Computed values

compound; symmetry; case; method; result; measured
Pd8Si2S; #12; -; r2SCAN; "lattice constant a 14.67 Å; lattice constant b 3.947 Å; lattice constant c 5.821 Å; density 9.706 g/cm³; mean distance to the nearest neighbour 2.406 Å; β of the conventional cell 107.5 °"; -
Co5Al4Ge; #123; -; PBEsol; "lattice constant a 2.832 Å; lattice constant c 14.16 Å"; -
zirconium triselenide; #11; Bi replacing Se (BiSe) (site 3 of 3), with 4.17% bismuth; r2SCAN+D3(BJ); "lattice constant a 5.401 Å; lattice constant b 3.720 Å; lattice constant c 9.557 Å; mean distance from the doped site to its 4 nearest neighbours 3.074 Å; change in volume per atom -0.682 %"; -
L12 VPd3; -; Mn replacing vanadium (Mn_{V}), site fraction 1/8; r2SCAN; "lattice constant a 3.884 Å; mean distance from the doped site to its 12 nearest neighbours 2.774 Å; change in volume per atom 0.281 %"; -
RbAuTe; #194; Sb replacing Te (SbTe), site fraction 1/8; r2SCAN; "lattice constant a 4.705 Å; lattice constant c 10.63 Å; mean distance from the doped site to its 3 nearest neighbours 2.637 Å; change in volume per atom 0.256 %"; -
Y2Mn3FeSi4; P-4m2; -; r2SCAN; "lattice constant a 3.863 Å; lattice constant c 10.48 Å"; -
WC-type tungsten mononitride; -; -; r2SCAN; "lattice constant a 2.851 Å; lattice constant c 2.910 Å; density 16.04 g/cm³; mean distance to the nearest neighbour 2.197 Å; mean distance from N to its 6 nearest neighbours 2.197 Å"; a = 2.893, c = 2.826 Å (hexagonal, WC type (Bh), possibly oxygen-containing), density 15940 kg/m³, or 15.94 g/cm³ (hexagonal)
CaZn4Al2; #139; -; r2SCAN; "lattice constant a 6.783 Å; lattice constant c 5.183 Å; density 4.952 g/cm³; mean distance to the nearest neighbour 2.650 Å; shortest distance between two atoms 2.591 Å"; -
CaLaGaSi; Amm2; -; r2SCAN; "lattice constant a 4.095 Å; lattice constant b 4.558 Å; lattice constant c 11.15 Å"; -
CsLiFeS2; Cmme; -; r2SCAN; "lattice constant a 5.654 Å; lattice constant b 14.12 Å; lattice constant c 5.855 Å"; -
Rh4Co5; #139; Zn replacing Co (ZnCo) (next to 8 Co and 4 Rh), site fraction 1/15; r2SCAN; "lattice constant a 7.791 Å; lattice constant c 3.722 Å; mean distance from the doped site to its 12 nearest neighbours 2.601 Å; change in volume per atom 0.452 %"; -
Ge5Si5C2; P1; P substituting for Si (site 5 of 5), 1 in 10; r2SCAN; "lattice constant a 3.869 Å; lattice constant b 6.281 Å; lattice constant c 9.688 Å; mean distance from the doped site to its 3 nearest neighbours 2.041 Å; change in volume per atom 3.021 %"; -